With HSE, we obtain for a SnLaMg$_2$Ge(100) slab [I4mm] (film thickness 13.2 Å) a workfunction of 3.73 eV.